Relaxed structures from a DFT study of SiH4 adsorbed on Co/Si-terminated CoSi(100) precovered with 0.6 iPr-dad per nm²

They can include metastable forms and reference structures, such as a clean host or a free molecule. Learned potentials proposed many of the starting structures, and made any amorphous part.

A slab (C8Co64H20N2Si65), relaxed in rev-vdW-DF2 with the first 64 atoms held:
159
Lattice="12.4992 0 0 0 12.4992 0 0 0 25" pbc="T T F"
Co 0 2.219 6
Co 6.25 2.219 6
Co 3.125 5.344 6
Co 9.374 5.344 6
Co 0 8.469 6
Co 6.25 8.469 6
Co 3.125 11.594 6
Co 9.374 11.594 6
Si 0.983 0 6.055
Si 7.232 0 6.055
Si 4.107 3.125 6.055
Si 10.357 3.125 6.055
Si 0.983 6.25 6.055
Si 7.232 6.25 6.055
Si 4.107 9.374 6.055
Si 10.357 9.374 6.055
Si 4.687 0.58 6.874
Si 10.937 0.58 6.874
Co 2.468 1.562 6.929
Co 8.718 1.562 6.929
Si 1.562 3.704 6.874
Si 7.812 3.704 6.874
Co 5.593 4.687 6.929
Co 11.842 4.687 6.929
Si 4.687 6.829 6.874
Si 10.937 6.829 6.874
Co 2.468 7.812 6.929
Co 8.718 7.812 6.929
Si 1.562 9.954 6.874
Si 7.812 9.954 6.874
Co 5.593 10.937 6.929
Co 11.842 10.937 6.929
Co 4.687 2.468 8.21
Co 10.937 2.468 8.21
Co 1.562 5.593 8.21
Co 7.812 5.593 8.21
Co 4.687 8.718 8.21
Co 10.937 8.718 8.21
Co 1.562 11.842 8.21
Co 7.812 11.842 8.21
Si 0.58 1.562 8.264
Si 6.829 1.562 8.264
Si 3.704 4.687 8.264
Si 9.954 4.687 8.264
Si 0.58 7.812 8.264
Si 6.829 7.812 8.264
Si 3.704 10.937 8.264
Si 9.954 10.937 8.264
Co 5.344 0 9.139
Co 11.594 0 9.139
Si 3.125 0.983 9.084
Si 9.374 0.983 9.084
Co 2.219 3.125 9.139
Co 8.469 3.125 9.139
Si 0 4.107 9.084
Si 6.25 4.107 9.084
Co 5.344 6.25 9.139
Co 11.594 6.25 9.139
Si 3.125 7.232 9.084
Si 9.374 7.232 9.084
Co 2.219 9.374 9.139
Co 8.469 9.374 9.139
Si 0 10.357 9.084
Si 6.25 10.357 9.084
Co 0.012 2.218 10.409
Co 6.255 2.211 10.411
Co 9.379 5.324 10.429
Co 3.138 5.351 10.421
Co 0.011 8.459 10.425
Co 6.273 8.486 10.437
Co 3.132 11.594 10.419
Co 9.377 11.591 10.444
Si 0.986 0.006 10.491
Si 4.103 3.147 10.474
Si 10.352 3.114 10.491
Si 7.23 6.243 10.494
Si 0.983 6.254 10.488
Si 4.12 9.376 10.494
Si 10.357 9.365 10.499
Si 7.239 12.486 10.519
Si 4.677 0.581 11.284
Si 10.969 0.568 11.278
Co 2.46 1.582 11.334
Si 1.569 3.708 11.306
Si 7.813 3.683 11.32
Co 5.603 4.67 11.303
Co 11.847 4.659 11.301
Si 4.697 6.823 11.306
Si 10.936 6.808 11.3
Co 2.488 7.788 11.315
Co 8.736 7.771 11.303
Si 1.564 9.937 11.296
Si 7.844 9.957 11.309
Co 11.866 10.898 11.3
Co 8.751 1.523 11.376
Co 5.629 10.932 11.38
Co 4.698 2.499 12.57
Co 10.995 2.493 12.612
Co 1.594 5.601 12.595
Co 7.838 5.588 12.618
Co 4.74 8.738 12.618
Co 10.993 8.716 12.614
Co 1.612 11.866 12.603
Si 6.774 1.602 12.675
Si 3.703 10.921 12.739
Si 0.623 1.56 12.841
Si 9.94 4.625 12.824
Co 7.848 11.875 12.764
Si 3.725 4.675 12.872
Si 0.615 7.776 12.862
Si 6.878 7.774 12.88
Si 10.026 10.919 12.856
Si 0.07 4.074 13.442
Co 5.32 6.208 13.421
Co 11.568 6.175 13.413
Co 2.216 9.322 13.405
Co 8.499 9.31 13.383
Co 11.647 12.441 13.375
Si 9.612 0.923 13.509
Si 3.202 0.955 13.47
Co 8.351 3.032 13.522
Si 6.281 4.089 13.497
Si 3.214 7.19 13.473
Si 9.461 7.168 13.463
Si 6.367 10.202 13.514
Si 0.108 10.306 13.466
Co 5.308 12.49 13.469
Co 2.239 3.057 13.557
H 2.772 3.729 14.801
C 7.793 12.431 14.77
N 8.541 1.185 14.928
N 5.717 11.194 14.968
C 6.364 12.413 15.171
H 8.337 11.611 15.279
H 4.047 10.029 15.376
Si 1.693 2.538 15.735
H 0.791 1.326 15.809
H 10.484 3.003 15.847
H 8.828 3.686 15.826
H 6.015 0.533 16.006
C 4.772 10.619 15.97
H 3.534 12.407 16.118
C 8.922 1.564 16.321
C 9.501 2.972 16.34
H 6.046 8.873 16.262
H 10.833 0.533 16.364
H 0.912 3.621 16.43
H 2.829 2.215 16.667
C 4.006 11.66 16.772
C 9.898 0.565 16.947
H 7.979 1.565 16.901
C 5.56 9.658 16.86
H 9.486 12.046 16.995
H 3.207 11.158 17.335
H 9.626 3.318 17.376
H 6.337 10.199 17.424
H 4.649 12.183 17.497
H 4.884 9.174 17.579
H 10.145 0.875 17.973

A slab (C8Co64H20N2Si65), relaxed in rev-vdW-DF2 with the first 64 atoms held:
159
Lattice="12.4992 0 0 0 12.4992 0 0 0 25" pbc="T T F"
Co 0 2.219 6
Co 6.25 2.219 6
Co 3.125 5.344 6
Co 9.374 5.344 6
Co 0 8.469 6
Co 6.25 8.469 6
Co 3.125 11.594 6
Co 9.374 11.594 6
Si 0.983 0 6.055
Si 7.232 0 6.055
Si 4.107 3.125 6.055
Si 10.357 3.125 6.055
Si 0.983 6.25 6.055
Si 7.232 6.25 6.055
Si 4.107 9.374 6.055
Si 10.357 9.374 6.055
Si 4.687 0.58 6.874
Si 10.937 0.58 6.874
Co 2.468 1.562 6.929
Co 8.718 1.562 6.929
Si 1.562 3.704 6.874
Si 7.812 3.704 6.874
Co 5.593 4.687 6.929
Co 11.842 4.687 6.929
Si 4.687 6.829 6.874
Si 10.937 6.829 6.874
Co 2.468 7.812 6.929
Co 8.718 7.812 6.929
Si 1.562 9.954 6.874
Si 7.812 9.954 6.874
Co 5.593 10.937 6.929
Co 11.842 10.937 6.929
Co 4.687 2.468 8.21
Co 10.937 2.468 8.21
Co 1.562 5.593 8.21
Co 7.812 5.593 8.21
Co 4.687 8.718 8.21
Co 10.937 8.718 8.21
Co 1.562 11.842 8.21
Co 7.812 11.842 8.21
Si 0.58 1.562 8.264
Si 6.829 1.562 8.264
Si 3.704 4.687 8.264
Si 9.954 4.687 8.264
Si 0.58 7.812 8.264
Si 6.829 7.812 8.264
Si 3.704 10.937 8.264
Si 9.954 10.937 8.264
Co 5.344 0 9.139
Co 11.594 0 9.139
Si 3.125 0.983 9.084
Si 9.374 0.983 9.084
Co 2.219 3.125 9.139
Co 8.469 3.125 9.139
Si 0 4.107 9.084
Si 6.25 4.107 9.084
Co 5.344 6.25 9.139
Co 11.594 6.25 9.139
Si 3.125 7.232 9.084
Si 9.374 7.232 9.084
Co 2.219 9.374 9.139
Co 8.469 9.374 9.139
Si 0 10.357 9.084
Si 6.25 10.357 9.084
Co 0.009 2.197 10.425
Co 6.258 2.226 10.418
Co 3.135 5.334 10.425
Co 9.4 5.362 10.435
Co 0.001 8.465 10.443
Co 6.259 8.456 10.418
Co 3.138 11.592 10.414
Co 9.378 11.601 10.416
Si 7.228 0.022 10.481
Si 4.105 3.124 10.496
Si 10.358 3.124 10.491
Si 0.981 6.238 10.498
Si 7.247 6.254 10.488
Si 4.109 9.374 10.487
Si 10.36 9.357 10.517
Si 0.982 12.491 10.491
Si 4.687 0.577 11.298
Si 10.951 0.555 11.316
Co 2.486 1.532 11.314
Co 8.712 1.582 11.348
Si 1.56 3.68 11.302
Si 7.828 3.706 11.317
Co 11.86 4.647 11.298
Co 5.609 4.666 11.305
Si 4.688 6.813 11.294
Si 10.966 6.829 11.312
Co 2.49 7.772 11.3
Si 1.596 9.941 11.278
Si 7.798 9.959 11.29
Co 5.6 10.921 11.294
Co 8.753 7.809 11.382
Co 11.869 10.888 11.369
Co 4.74 2.498 12.619
Co 10.972 2.456 12.603
Co 1.613 5.591 12.612
Co 7.855 5.601 12.602
Co 4.737 8.74 12.599
Co 1.61 11.86 12.604
Co 7.821 11.889 12.587
Si 6.83 7.798 12.746
Si 9.898 10.967 12.668
Si 0.573 1.496 12.827
Si 6.857 1.561 12.848
Co 10.97 8.743 12.764
Si 9.996 4.639 12.894
Si 3.731 4.662 12.858
Si 0.647 7.785 12.854
Si 3.749 10.941 12.856
Co 2.19 3.05 13.408
Co 5.341 6.202 13.41
Co 11.611 6.18 13.387
Co 2.275 9.312 13.372
Co 5.33 12.472 13.407
Si 3.223 0.943 13.471
Si 9.429 0.936 13.493
Si 0.081 4.046 13.463
Si 6.321 4.09 13.457
Si 9.482 7.069 13.519
Si 3.232 7.178 13.467
Co 8.429 9.367 13.472
Si 0.233 10.288 13.502
Si 6.316 10.356 13.46
Co 11.487 12.399 13.513
Co 8.489 3.044 13.578
H 9.017 3.677 14.846
C 10.92 9.295 14.772
N 11.669 10.548 14.927
N 8.834 8.071 14.971
C 9.491 9.285 15.169
H 11.46 8.474 15.285
H 7.199 6.875 15.419
Si 7.935 2.459 15.744
H 11.877 0.545 15.839
H 6.884 1.372 15.762
H 1.059 12.425 15.84
C 7.902 7.509 15.992
H 9.144 9.914 15.998
H 6.614 9.265 16.066
H 1.501 9.964 16.331
C 12.053 10.927 16.317
C 0.082 12.355 16.342
H 9.252 5.834 16.354
H 7.324 3.575 16.549
H 9.056 1.926 16.594
C 7.103 8.557 16.751
C 8.719 6.612 16.922
C 0.569 9.953 16.922
H 11.118 10.89 16.908
H 0.195 8.919 16.951
H 6.317 8.052 17.331
H 0.202 0.2 17.38
H 9.461 7.205 17.482
H 7.728 9.123 17.459
H 8.056 6.112 17.643
H 0.811 10.252 17.952

A slab (C8Co64H20N2Si65), relaxed in rev-vdW-DF2 with the first 64 atoms held:
159
Lattice="12.4992 0 0 0 12.4992 0 0 0 25" pbc="T T F"
Co 0 2.219 6
Co 6.25 2.219 6
Co 3.125 5.344 6
Co 9.374 5.344 6
Co 0 8.469 6
Co 6.25 8.469 6
Co 3.125 11.594 6
Co 9.374 11.594 6
Si 0.983 0 6.055
Si 7.232 0 6.055
Si 4.107 3.125 6.055
Si 10.357 3.125 6.055
Si 0.983 6.25 6.055
Si 7.232 6.25 6.055
Si 4.107 9.374 6.055
Si 10.357 9.374 6.055
Si 4.687 0.58 6.874
Si 10.937 0.58 6.874
Co 2.468 1.562 6.929
Co 8.718 1.562 6.929
Si 1.562 3.704 6.874
Si 7.812 3.704 6.874
Co 5.593 4.687 6.929
Co 11.842 4.687 6.929
Si 4.687 6.829 6.874
Si 10.937 6.829 6.874
Co 2.468 7.812 6.929
Co 8.718 7.812 6.929
Si 1.562 9.954 6.874
Si 7.812 9.954 6.874
Co 5.593 10.937 6.929
Co 11.842 10.937 6.929
Co 4.687 2.468 8.21
Co 10.937 2.468 8.21
Co 1.562 5.593 8.21
Co 7.812 5.593 8.21
Co 4.687 8.718 8.21
Co 10.937 8.718 8.21
Co 1.562 11.842 8.21
Co 7.812 11.842 8.21
Si 0.58 1.562 8.264
Si 6.829 1.562 8.264
Si 3.704 4.687 8.264
Si 9.954 4.687 8.264
Si 0.58 7.812 8.264
Si 6.829 7.812 8.264
Si 3.704 10.937 8.264
Si 9.954 10.937 8.264
Co 5.344 0 9.139
Co 11.594 0 9.139
Si 3.125 0.983 9.084
Si 9.374 0.983 9.084
Co 2.219 3.125 9.139
Co 8.469 3.125 9.139
Si 0 4.107 9.084
Si 6.25 4.107 9.084
Co 5.344 6.25 9.139
Co 11.594 6.25 9.139
Si 3.125 7.232 9.084
Si 9.374 7.232 9.084
Co 2.219 9.374 9.139
Co 8.469 9.374 9.139
Si 0 10.357 9.084
Si 6.25 10.357 9.084
Co 0.003 2.215 10.413
Co 6.261 2.215 10.412
Co 3.131 5.337 10.43
Co 9.384 5.351 10.426
Co 0.022 8.486 10.431
Co 6.262 8.457 10.421
Co 3.129 11.589 10.447
Co 9.381 11.579 10.417
Si 4.103 3.113 10.488
Si 10.35 3.143 10.476
Si 0.985 6.247 10.494
Si 7.233 6.253 10.497
Si 4.108 9.373 10.489
Si 10.371 9.374 10.497
Si 0.99 12.485 10.516
Si 7.233 12.497 10.485
Si 4.719 0.563 11.281
Si 10.92 0.587 11.282
Co 8.722 1.547 11.291
Si 1.566 3.685 11.321
Si 7.811 3.702 11.297
Co 5.605 4.648 11.305
Co 11.854 4.674 11.307
Si 4.698 6.804 11.291
Si 10.944 6.829 11.307
Co 2.467 7.81 11.341
Co 8.746 7.792 11.317
Si 7.809 9.935 11.296
Si 1.605 9.961 11.329
Co 5.609 10.898 11.3
Co 2.493 1.523 11.372
Co 11.881 10.936 11.373
Co 4.735 2.481 12.601
Co 10.94 2.516 12.582
Co 1.588 5.582 12.623
Co 7.851 5.619 12.613
Co 4.727 8.71 12.589
Co 11.01 8.752 12.636
Co 7.855 11.867 12.597
Si 0.521 1.604 12.664
Si 9.947 10.933 12.737
Si 6.87 1.558 12.845
Si 3.696 4.602 12.818
Si 0.622 7.752 12.836
Co 1.595 11.855 12.765
Si 9.98 4.691 12.856
Si 6.853 7.791 12.866
Si 3.763 10.896 12.895
Co 8.456 3.093 13.405
Co 5.321 6.165 13.391
Co 11.573 6.215 13.426
Si 3.223 7.114 13.447
Co 8.46 9.332 13.408
Co 5.387 12.437 13.383
Co 11.556 0.003 13.458
Si 3.353 0.913 13.5
Si 9.436 0.978 13.455
Co 2.084 3.027 13.538
Si 0.027 4.091 13.502
Si 6.347 4.059 13.463
Si 9.469 7.211 13.48
Si 0.094 10.232 13.515
Si 6.351 10.309 13.47
Co 2.279 9.226 13.57
C 1.532 12.47 14.767
N 2.268 1.245 14.899
H 1.5 9.317 14.852
N 11.957 11.222 14.973
C 0.104 12.448 15.162
H 2.088 11.68 15.299
H 10.197 10.179 15.351
Si 3.148 9.056 15.72
H 4.148 3.15 15.813
H 2.463 3.761 15.786
H 4.631 9.281 15.785
H 12.244 0.583 15.981
C 10.97 10.688 15.96
H 9.89 0.073 16.173
H 12.052 8.809 16.194
H 4.601 0.693 16.309
C 2.649 1.644 16.29
C 3.165 3.078 16.302
H 2.89 7.743 16.406
H 2.591 10.068 16.695
C 11.669 9.633 16.816
C 10.292 11.761 16.799
C 3.675 0.693 16.91
H 1.713 1.604 16.879
H 3.309 12.16 16.978
H 3.269 3.434 17.338
H 9.449 11.306 17.337
H 0.011 10.072 17.375
H 10.955 9.206 17.536
H 10.974 12.191 17.549
H 3.927 1.029 17.927

A slab (C8Co64H20N2Si65), relaxed in rev-vdW-DF2 with the first 64 atoms held:
159
Lattice="12.4992 0 0 0 12.4992 0 0 0 25" pbc="T T F"
Co 0 2.219 6
Co 6.25 2.219 6
Co 3.125 5.344 6
Co 9.374 5.344 6
Co 0 8.469 6
Co 6.25 8.469 6
Co 3.125 11.594 6
Co 9.374 11.594 6
Si 0.983 0 6.055
Si 7.232 0 6.055
Si 4.107 3.125 6.055
Si 10.357 3.125 6.055
Si 0.983 6.25 6.055
Si 7.232 6.25 6.055
Si 4.107 9.374 6.055
Si 10.357 9.374 6.055
Si 4.687 0.58 6.874
Si 10.937 0.58 6.874
Co 2.468 1.562 6.929
Co 8.718 1.562 6.929
Si 1.562 3.704 6.874
Si 7.812 3.704 6.874
Co 5.593 4.687 6.929
Co 11.842 4.687 6.929
Si 4.687 6.829 6.874
Si 10.937 6.829 6.874
Co 2.468 7.812 6.929
Co 8.718 7.812 6.929
Si 1.562 9.954 6.874
Si 7.812 9.954 6.874
Co 5.593 10.937 6.929
Co 11.842 10.937 6.929
Co 4.687 2.468 8.21
Co 10.937 2.468 8.21
Co 1.562 5.593 8.21
Co 7.812 5.593 8.21
Co 4.687 8.718 8.21
Co 10.937 8.718 8.21
Co 1.562 11.842 8.21
Co 7.812 11.842 8.21
Si 0.58 1.562 8.264
Si 6.829 1.562 8.264
Si 3.704 4.687 8.264
Si 9.954 4.687 8.264
Si 0.58 7.812 8.264
Si 6.829 7.812 8.264
Si 3.704 10.937 8.264
Si 9.954 10.937 8.264
Co 5.344 0 9.139
Co 11.594 0 9.139
Si 3.125 0.983 9.084
Si 9.374 0.983 9.084
Co 2.219 3.125 9.139
Co 8.469 3.125 9.139
Si 0 4.107 9.084
Si 6.25 4.107 9.084
Co 5.344 6.25 9.139
Co 11.594 6.25 9.139
Si 3.125 7.232 9.084
Si 9.374 7.232 9.084
Co 2.219 9.374 9.139
Co 8.469 9.374 9.139
Si 0 10.357 9.084
Si 6.25 10.357 9.084
Co 0.019 2.21 10.416
Co 6.26 2.23 10.429
Co 3.133 5.342 10.419
Co 9.389 5.337 10.423
Co 0.011 8.48 10.432
Co 6.264 8.465 10.425
Co 3.141 11.583 10.42
Co 9.397 11.593 10.421
Si 4.107 3.135 10.497
Si 10.36 3.128 10.473
Si 0.979 6.247 10.496
Si 7.234 6.25 10.493
Si 4.111 9.374 10.488
Si 10.361 9.378 10.502
Si 0.988 12.494 10.486
Si 7.241 12.49 10.48
Si 4.684 0.568 11.296
Si 10.963 0.569 11.298
Co 2.486 1.531 11.301
Co 8.728 1.538 11.338
Si 1.567 3.696 11.296
Si 7.835 3.688 11.319
Co 11.859 4.666 11.304
Si 4.698 6.82 11.314
Si 10.939 6.82 11.307
Co 2.473 7.783 11.302
Co 8.733 7.783 11.312
Si 1.571 9.943 11.307
Si 7.823 9.937 11.301
Co 5.618 10.912 11.311
Co 5.591 4.696 11.36
Co 11.842 10.955 11.366
Co 4.724 2.492 12.614
Co 10.94 2.46 12.554
Co 1.612 5.609 12.623
Co 7.858 5.585 12.601
Co 4.722 8.722 12.594
Co 10.974 8.731 12.625
Co 1.617 11.856 12.598
Co 7.877 11.855 12.598
Si 6.827 1.558 12.73
Si 0.584 1.541 12.797
Si 9.97 4.645 12.834
Si 3.743 10.915 12.849
Si 3.726 4.661 12.862
Si 0.601 7.789 12.86
Si 6.853 7.78 12.865
Si 9.999 10.902 12.862
Co 2.187 3.06 13.401
Co 11.568 6.184 13.411
Si 3.194 7.201 13.449
Co 2.218 9.321 13.416
Co 8.45 9.318 13.413
Co 5.348 12.451 13.4
Si 3.221 0.939 13.461
Si 9.458 0.86 13.478
Co 8.448 3.061 13.54
Si 0.072 4.044 13.453
Si 6.344 4.056 13.502
Si 9.455 7.184 13.471
Si 0.099 10.306 13.486
Si 6.345 10.311 13.462
Co 5.369 6.162 13.561
Co 11.595 12.467 13.617
H 5.905 6.817 14.813
N 8.892 1.598 15.045
H 6.997 0.726 15.152
N 11.84 0.651 15.368
H 1.114 12.069 15.43
C 9.92 2.173 15.811
H 3.835 4.518 15.813
Si 4.818 5.665 15.757
C 7.768 1.042 15.884
H 8.642 11.546 15.93
C 11.207 1.684 15.966
C 0.474 0.077 16.165
H 1.62 1.941 16.203
H 6.924 3.014 16.267
H 9.625 2.995 16.469
H 4.13 6.789 16.478
H 11.838 10.769 16.593
C 8.25 12.3 16.629
H 11.765 2.211 16.747
H 5.948 5.242 16.652
C 7.151 2.083 16.807
C 1.351 1.111 16.877
C 12.425 11.527 17.133
H 2.284 0.616 17.186
H 6.207 1.689 17.21
H 7.411 11.851 17.181
H 9.042 0.057 17.35
H 7.805 2.32 17.66
H 0.753 11.02 17.652
H 0.887 1.525 17.785
H 11.775 11.996 17.888

A slab (C8Co64H20N2Si65), relaxed in rev-vdW-DF2 with the first 64 atoms held:
159
Lattice="12.4992 0 0 0 12.4992 0 0 0 25" pbc="T T F"
Co 0 2.219 6
Co 6.25 2.219 6
Co 3.125 5.344 6
Co 9.374 5.344 6
Co 0 8.469 6
Co 6.25 8.469 6
Co 3.125 11.594 6
Co 9.374 11.594 6
Si 0.983 0 6.055
Si 7.232 0 6.055
Si 4.107 3.125 6.055
Si 10.357 3.125 6.055
Si 0.983 6.25 6.055
Si 7.232 6.25 6.055
Si 4.107 9.374 6.055
Si 10.357 9.374 6.055
Si 4.687 0.58 6.874
Si 10.937 0.58 6.874
Co 2.468 1.562 6.929
Co 8.718 1.562 6.929
Si 1.562 3.704 6.874
Si 7.812 3.704 6.874
Co 5.593 4.687 6.929
Co 11.842 4.687 6.929
Si 4.687 6.829 6.874
Si 10.937 6.829 6.874
Co 2.468 7.812 6.929
Co 8.718 7.812 6.929
Si 1.562 9.954 6.874
Si 7.812 9.954 6.874
Co 5.593 10.937 6.929
Co 11.842 10.937 6.929
Co 4.687 2.468 8.21
Co 10.937 2.468 8.21
Co 1.562 5.593 8.21
Co 7.812 5.593 8.21
Co 4.687 8.718 8.21
Co 10.937 8.718 8.21
Co 1.562 11.842 8.21
Co 7.812 11.842 8.21
Si 0.58 1.562 8.264
Si 6.829 1.562 8.264
Si 3.704 4.687 8.264
Si 9.954 4.687 8.264
Si 0.58 7.812 8.264
Si 6.829 7.812 8.264
Si 3.704 10.937 8.264
Si 9.954 10.937 8.264
Co 5.344 0 9.139
Co 11.594 0 9.139
Si 3.125 0.983 9.084
Si 9.374 0.983 9.084
Co 2.219 3.125 9.139
Co 8.469 3.125 9.139
Si 0 4.107 9.084
Si 6.25 4.107 9.084
Co 5.344 6.25 9.139
Co 11.594 6.25 9.139
Si 3.125 7.232 9.084
Si 9.374 7.232 9.084
Co 2.219 9.374 9.139
Co 8.469 9.374 9.139
Si 0 10.357 9.084
Si 6.25 10.357 9.084
Co 0.007 2.216 10.41
Co 6.254 2.214 10.41
Co 9.38 5.325 10.43
Co 3.139 5.351 10.422
Co 0.012 8.458 10.426
Co 6.273 8.485 10.438
Co 3.131 11.596 10.421
Co 9.377 11.59 10.445
Si 0.985 0.002 10.49
Si 10.351 3.116 10.49
Si 4.101 3.15 10.475
Si 7.23 6.243 10.494
Si 0.984 6.254 10.489
Si 4.12 9.374 10.494
Si 10.357 9.364 10.5
Si 7.239 12.485 10.518
Si 4.685 0.585 11.275
Si 10.966 0.568 11.276
Co 2.457 1.579 11.338
Si 1.567 3.707 11.298
Si 7.814 3.685 11.321
Co 5.603 4.671 11.306
Co 11.849 4.658 11.305
Si 4.697 6.822 11.309
Si 10.937 6.807 11.302
Co 2.49 7.79 11.315
Co 8.736 7.772 11.304
Si 1.563 9.938 11.298
Si 7.843 9.956 11.312
Co 11.868 10.898 11.301
Co 8.746 1.523 11.374
Co 5.632 10.933 11.379
Co 4.692 2.504 12.568
Co 10.983 2.495 12.611
Co 1.593 5.59 12.593
Co 7.837 5.589 12.619
Co 4.74 8.739 12.62
Co 10.994 8.714 12.616
Co 1.611 11.873 12.611
Si 6.771 1.609 12.674
Si 3.705 10.912 12.732
Si 0.601 1.57 12.815
Si 9.938 4.627 12.829
Co 7.845 11.874 12.766
Si 3.73 4.67 12.887
Si 0.619 7.77 12.864
Si 6.877 7.776 12.875
Si 10.024 10.916 12.853
Si 3.21 0.94 13.447
Co 5.323 6.211 13.428
Co 11.571 6.17 13.415
Co 2.214 9.321 13.408
Co 8.495 9.31 13.388
Co 11.645 12.442 13.371
Si 9.606 0.919 13.503
Co 8.349 3.032 13.523
Si 0.068 4.066 13.456
Si 6.28 4.088 13.501
Si 3.215 7.194 13.474
Si 9.463 7.169 13.464
Si 6.36 10.206 13.522
Si 0.107 10.307 13.467
Co 5.308 12.495 13.459
Co 2.22 3.077 13.559
H 2.317 2.058 14.709
C 7.791 12.436 14.771
N 8.543 1.19 14.926
N 5.706 11.213 14.97
C 6.361 12.429 15.165
H 8.33 11.616 15.287
H 3.99 10.112 15.373
Si 2.359 3.862 15.713
H 10.48 3.021 15.84
H 8.816 3.684 15.84
H 2.483 5.355 15.821
H 6.013 0.563 15.989
C 4.735 10.674 15.969
H 3.579 0.02 16.115
H 10.86 0.551 16.327
C 8.937 1.561 16.317
C 9.502 2.975 16.342
H 5.939 8.881 16.266
H 3.559 3.311 16.44
H 1.174 3.499 16.569
C 4.007 11.745 16.769
C 9.931 0.566 16.922
H 8.002 1.546 16.909
C 5.481 9.684 16.863
H 9.533 12.042 16.962
H 3.179 11.274 17.317
H 9.633 3.315 17.38
H 6.275 10.195 17.431
H 4.664 12.229 17.508
H 4.782 9.225 17.578
H 10.186 0.868 17.949

A slab (C8Co64H20N2Si65), relaxed in rev-vdW-DF2 with the first 64 atoms held:
159
Lattice="12.4992 0 0 0 12.4992 0 0 0 30" pbc="T T F"
Co 0 2.219 6
Co 6.25 2.219 6
Co 3.125 5.344 6
Co 9.374 5.344 6
Co 0 8.469 6
Co 6.25 8.469 6
Co 3.125 11.594 6
Co 9.374 11.594 6
Si 0.983 0 6.055
Si 7.232 0 6.055
Si 4.107 3.125 6.055
Si 10.357 3.125 6.055
Si 0.983 6.25 6.055
Si 7.232 6.25 6.055
Si 4.107 9.374 6.055
Si 10.357 9.374 6.055
Si 4.687 0.58 6.874
Si 10.937 0.58 6.874
Co 2.468 1.562 6.929
Co 8.718 1.562 6.929
Si 1.562 3.704 6.874
Si 7.812 3.704 6.874
Co 5.593 4.687 6.929
Co 11.842 4.687 6.929
Si 4.687 6.829 6.874
Si 10.937 6.829 6.874
Co 2.468 7.812 6.929
Co 8.718 7.812 6.929
Si 1.562 9.954 6.874
Si 7.812 9.954 6.874
Co 5.593 10.937 6.929
Co 11.842 10.937 6.929
Co 4.687 2.468 8.21
Co 10.937 2.468 8.21
Co 1.562 5.593 8.21
Co 7.812 5.593 8.21
Co 4.687 8.718 8.21
Co 10.937 8.718 8.21
Co 1.562 11.842 8.21
Co 7.812 11.842 8.21
Si 0.58 1.562 8.264
Si 6.829 1.562 8.264
Si 3.704 4.687 8.264
Si 9.954 4.687 8.264
Si 0.58 7.812 8.264
Si 6.829 7.812 8.264
Si 3.704 10.937 8.264
Si 9.954 10.937 8.264
Co 5.344 0 9.139
Co 11.594 0 9.139
Si 3.125 0.983 9.084
Si 9.374 0.983 9.084
Co 2.219 3.125 9.139
Co 8.469 3.125 9.139
Si 0 4.107 9.084
Si 6.25 4.107 9.084
Co 5.344 6.25 9.139
Co 11.594 6.25 9.139
Si 3.125 7.232 9.084
Si 9.374 7.232 9.084
Co 2.219 9.374 9.139
Co 8.469 9.374 9.139
Si 0 10.357 9.084
Si 6.25 10.357 9.084
Co 0.013 2.219 10.416
Co 6.251 2.215 10.414
Co 9.381 5.326 10.429
Co 3.136 5.351 10.426
Co 0.011 8.461 10.425
Co 6.273 8.484 10.44
Co 3.133 11.583 10.418
Co 9.378 11.59 10.445
Si 0.985 0 10.485
Si 4.101 3.142 10.477
Si 10.353 3.119 10.491
Si 7.231 6.244 10.494
Si 0.981 6.252 10.496
Si 4.121 9.377 10.495
Si 10.357 9.365 10.499
Si 7.236 12.485 10.519
Si 4.674 0.586 11.289
Si 10.971 0.569 11.276
Co 2.474 1.549 11.293
Si 1.561 3.704 11.3
Si 7.818 3.685 11.321
Co 5.605 4.672 11.308
Co 11.853 4.658 11.313
Si 4.697 6.827 11.31
Si 10.938 6.808 11.301
Co 2.49 7.791 11.314
Co 8.738 7.773 11.304
Si 1.565 9.939 11.295
Si 7.843 9.959 11.311
Co 11.866 10.899 11.301
Co 8.743 1.521 11.37
Co 5.632 10.936 11.378
Co 4.691 2.517 12.585
Co 10.984 2.488 12.603
Co 1.605 5.62 12.612
Co 7.843 5.592 12.618
Co 4.741 8.748 12.622
Co 10.991 8.72 12.615
Co 1.609 11.87 12.598
Si 6.771 1.607 12.673
Si 3.703 10.932 12.74
Si 0.621 1.567 12.846
Si 9.947 4.621 12.833
Si 3.731 4.691 12.85
Si 10.022 10.915 12.85
Co 7.847 11.876 12.768
Si 0.614 7.787 12.859
Si 6.878 7.779 12.865
Co 2.205 3.098 13.411
Co 5.33 6.214 13.428
Co 11.569 6.179 13.404
Co 2.217 9.331 13.406
Co 8.492 9.311 13.389
Co 11.648 12.44 13.373
Co 5.305 0.003 13.471
Si 9.606 0.917 13.497
Si 3.187 0.982 13.461
Co 8.355 3.029 13.518
Si 0.093 4.07 13.473
Si 6.291 4.089 13.499
Si 3.218 7.209 13.481
Si 9.463 7.171 13.465
Si 6.36 10.21 13.521
Si 0.108 10.307 13.469
C 7.803 12.43 14.776
N 8.555 1.184 14.93
N 5.71 11.215 14.973
C 6.372 12.428 15.168
H 8.34 11.609 15.291
H 4.021 10.083 15.394
H 10.46 3.048 15.834
H 8.782 3.666 15.898
H 6.026 0.562 15.994
C 4.755 10.669 15.981
H 3.554 12.485 16.103
H 10.909 0.562 16.254
C 8.97 1.537 16.319
H 5.998 8.907 16.301
C 9.499 2.965 16.364
C 4.006 11.734 16.769
C 10.002 0.555 16.882
H 8.048 1.486 16.929
C 5.526 9.711 16.887
H 9.622 12.023 16.925
H 3.194 11.252 17.332
H 9.652 3.28 17.407
H 6.313 10.248 17.442
H 4.657 12.246 17.495
H 4.842 9.25 17.615
H 10.286 0.851 17.903
H 6.01 0.746 19.405
H 7.436 2.712 19.472
H 8.384 0.506 19.854
Si 7.189 1.37 20.07
H 6.926 1.507 21.528
